| formula | space group | system | method | result | expt. |
|---|---|---|---|---|---|
| ordered Ta0.5Nb0.5C | R-3m | - | PBE | length of lattice vector a 3.168 Å; c 31.06 Å | - |
| Cu3TeS3Cl | Cm | O substituting for Cl, under +0.5% of biaxial strain in the (11-20) plane, 1 in 4 | PBE | length of lattice vector a 8.150 Å; b lattice parameter 7.297 Å; c 5.531 Å; average distance from the impurity site to the 3 nearest atoms 1.915 Å; relative variation of the volume per atom -1.542 % | - |
| CuRh2Se4 | Fd-3m | point defect As_Se, 3.12% As-doped | PBEsol | length of lattice vector a 10.21 Å; average distance from the impurity site to the 4 nearest atoms 2.395 Å; relative variation of the volume per atom -0.454 % | - |
| B2CrFe | Pmc21 | - | PBEsol | length of lattice vector a 2.911 Å; b lattice parameter 4.078 Å; c 5.436 Å; density 6.663 g cm⁻³; mean nearest-neighbour distance 1.953 Å; separation of the closest pair of atoms 1.775 Å | - |
| SnSi11 | Pmm2 | - | r2SCAN | length of lattice vector a 3.906 Å; b lattice parameter 11.75 Å; c 5.528 Å; density 2.800 g cm⁻³; mean nearest-neighbour distance 2.371 Å; avg. distance from Sn to its 4 NNs 2.547 Å | - |
| dinickel boride (Ni2B) | I4/mcm | - | PBE | length of lattice vector a 4.973 Å; c 4.268 Å | a = 4.993, c = 4.249 Å (CuAl2 type) |
| B4Cr3Mo | Amm2 | - | PBEsol | length of lattice vector a 5.890 Å; b lattice parameter 2.969 Å; c 7.962 Å | - |
| YGa2 | P6/mmm | Sn substituting for Ga, 6.25% Sn | PBE | length of lattice vector a 4.263 Å; c 4.115 Å; average distance from the impurity site to the 3 nearest atoms 2.584 Å; relative variation of the volume per atom 1.495 % | - |
| NbScSe2Te2 | - | 2D sheet | PBE | length of lattice vector a 3.670 Å; b lattice parameter 6.592 Å; thickness t measured between outermost atomic centres 3.768 Å | - |
| platinum diselenide (PtSe2) | - | 2D sheet | PBEsol | length of lattice vector a 3.701 Å; thickness t measured between outermost atomic centres 2.593 Å | - |
| ordered GaTe0.25Se0.5S0.25 | P3m1 | point defect Sn_Ga (site 3 of 4), 1 of 16 replaced | PBE+D3(BJ) | length of lattice vector a 3.841 Å; c 15.86 Å; average distance from the impurity site to the 4 nearest atoms 2.758 Å; relative variation of the volume per atom 0.889 % | - |
| trigonal K1.5Na0.5SeO4 | - | point defect Te_Se, 1 of 6 replaced | r2SCAN | length of lattice vector a 5.876 Å; c 7.515 Å; average distance from the impurity site to the 4 nearest atoms 1.814 Å; relative variation of the volume per atom 1.742 % | - |
| Cd3S2Se | P3m1 | point defect Br_Se (site 1 of 2), 1 of 6 replaced | r2SCAN | length of lattice vector a 4.238 Å; c 20.87 Å; average distance from the impurity site to the 4 nearest atoms 2.887 Å; relative variation of the volume per atom 1.748 % | - |
| hexagonal gadolinia | P-3m1 | - | PBE | length of lattice vector a 3.743 Å; c 5.961 Å; density 8.321 g cm⁻³; mean nearest-neighbour distance 2.326 Å; separation of the closest pair of atoms 2.252 Å | Gd2O3 (cubic, Ia-3): density 7.618 g/cm³ |
| ordered Ba0.5Sr0.5TiO3 | P4mm | - | PBEsol | length of lattice vector a 3.929 Å; c 7.943 Å | - |
| SSeW | R3m | - | PBE+D3(BJ) | length of lattice vector a 3.219 Å; c 18.62 Å; density 8.788 g cm⁻³; mean nearest-neighbour distance 2.452 Å; average interlayer distance d 6.207 Å | - |